PET-MAD-S 1.6 (machine-learned potential) predicts that B₃NPAs (space group P3m1) has a G_VRH of 102.6 GPa, an isotropic Young's modulus in the Voigt–Reuss–Hill (VRH) scheme of 260.5 GPa, an elastic constant C11 of 291.3 GPa, an elastic constant C12 of 176.2 GPa, an elastic constant C13 of 66.86 GPa and an elastic constant C33 of 502.5 GPa. GFN1-xTB (tight binding) gives Bi₂TeSe (space group P3m1) a G_VRH of 17.71 GPa, an isotropic Young's modulus in the Voigt–Reuss–Hill (VRH) scheme of 48.58 GPa, an elastic constant C11 of 92.58 GPa, an elastic constant C12 of 46.64 GPa, an elastic constant C13 of 54.44 GPa and an elastic constant C33 of 73.64 GPa. DFT-PBEsol gives TiSiO4 (space group Cmmm) (at 5 GPa) a G_VRH of 150.5 GPa and an isotropic Young's modulus in the Voigt–Reuss–Hill (VRH) scheme of 383.1 GPa. PET-MAD-S 1.6 (machine-learned potential) gives AgAu₃Cu₂Sn₂ (space group Pm) a G_VRH of 15.82 GPa, an isotropic Young's modulus in the Voigt–Reuss–Hill (VRH) scheme of 44.91 GPa, a Poisson's ratio (Hill) of 0.420, a polycrystalline longitudinal elastic wave velocity v_l of 3.062 km s⁻¹, a polycrystalline shear wave velocity of 1.139 km s⁻¹ and a Debye characteristic temperature from elastic data of 146.6 K.